Computed values

| formula | space group | functional | mean atomic volume [Å³/atom] |
|---|---|---|---|
| AlBNP | P3m1, #156 | rev-vdW-DF2 | 13.2 |